DFT results

## epsilon-Ag₃Sn, dilute limit of V doping
r²SCAN results
remark: it replaces Ag; with a chemical potential of 0.0 eV for the replaced atom
heat of solution from its element: 0.59 eV

## rhombohedral SRO (SrRuO₃) in R-3c, dilute limit of Pt doping
r²SCAN results
remark: it replaces Ru; with a chemical potential of -1.2 eV for the replaced atom
heat of solution from its element: 0.96 eV

## antiperovskite Sc₃InN, dilute limit of Cu doping
r²SCAN results
remark: it replaces In; with a chemical potential of -1.95 eV for the replaced atom
heat of solution from its element: -0.64 eV

## 4H-BaRuO3 in P63/mmc, dilute C solute on O's site
r²SCAN results
remark: with a chemical potential of -2.08 eV for the replaced atom
heat of solution from its element: 1.29 eV

## cubic Ti₇NbN₈ in Fm-3m, dilute limit of Ni doping
r²SCAN results
remark: it replaces Nb; with a chemical potential of -1.65 eV for the replaced atom
heat of solution from its element: 0.88 eV

## tetragonal Cr₅Ge₃ in I4/mcm, dilute limit of P doping
r²SCAN results
remark: it replaces Ge; with a chemical potential of -0.03 eV for the replaced atom
heat of solution from its element: -0.73 eV

## hexagonal YCuAl in P-62m, dilute limit of Zn doping
r²SCAN results
remark: it replaces Cu; with a chemical potential of -0.52 eV for the replaced atom
heat of solution from its element: -0.71 eV

## rock salt tantalum mononitride, dilute limit of In doping
r²SCAN results
remark: it replaces Ta; with a chemical potential of -0.6 eV for the replaced atom
heat of solution from its element: 1.62 eV